Simulation summary

## Ga2SbP (Pmc21)
r²SCAN results
enthalpy of mixing ΔH_mix from the P63mc end members GaP and GaSb: 52.30 meV/atom